First-principles data

RPBE + Boltzmann transport with electron-phonon scattering predicts that BaPtSb (space group P-6m2) (remark: the same calculation in r2SCAN missed its lab check; without dispersion, so weakly bound layers or chains may lie too far apart) has a phonon-limited electrical resistivity along a at 295 K of 37.4 uOhm cm, a phonon-limited electrical resistivity along c at 295 K of 383 uOhm cm, a 295 K lattice-scattering resistivity ρ_ph (harmonic mean over the three principal axes) of 53.5 uOhm cm and an electron mean free path λ at 295 K, from the ρλ product and the phonon-limited resistivity of 2.99 nm.